Calculated properties

With r²SCAN+rVV10, we obtain for KCeCl5 (potassium cerium chloride) (space group C2/c) an average Bader volume per K atom of 22.6 Å^3, an average Bader volume per Ce atom of 17.8 Å^3 and an average Bader volume per Cl atom of 34.3 Å^3.

With r2SCAN meta-GGA, we obtain for Sc4Al3Ge (scandium aluminum germanide) (space group Pmm2) an average Bader volume per Sc atom of 13.1 Å^3, an average Bader volume per Al atom of 26.8 Å^3 and an average Bader volume per Ge atom of 31.9 Å^3.

With r²SCAN+rVV10, we obtain for La3RhTe2 (lanthanum rhodium telluride) (space group I4/mmm) an average Bader volume per La atom of 24.1 Å^3, an average Bader volume per Rh atom of 35.1 Å^3 and an average Bader volume per Te atom of 41.8 Å^3.

Calculations on the Mn-Pt-Ga compound Mn2Pt3Ga (space group C2/m) with r2SCAN meta-GGA yield an average Bader volume per Mn atom of 10.1 Å^3, an average Bader volume per Pt atom of 18.9 Å^3 and an average Bader volume per Ga atom of 11.2 Å^3.

Calculations on ZnCr5Se8 (space group F-43m) with r2SCAN meta-GGA yield an average Bader volume per Zn atom of 15.1 Å^3, an average Bader volume per Cr atom of 11.7 Å^3 and an average Bader volume per Se atom of 27.8 Å^3.

Calculations on Ba2GeF8 (space group C2/m) with r2SCAN meta-GGA yield an average Bader volume per Ba atom of 24.1 Å^3, an average Bader volume per Ge atom of 5.4 Å^3 and an average Bader volume per F atom of 14.3 Å^3.

Calculations on C4H2CuN2O2 (space group C2/c) with r²SCAN+rVV10 yield an average Bader volume per Cu atom of 11.0 Å^3, an average Bader volume per C atom of 9.4 Å^3, an average Bader volume per O atom of 14.7 Å^3, an average Bader volume per N atom of 11.2 Å^3 and an average Bader volume per H atom of 5.9 Å^3.

With r2SCAN meta-GGA, we obtain for ZrRuGa2 (space group P21/m) an average Bader volume per Zr atom of 14.5 Å^3, an average Bader volume per Ru atom of 19.9 Å^3 and an average Bader volume per Ga atom of 15.8 Å^3.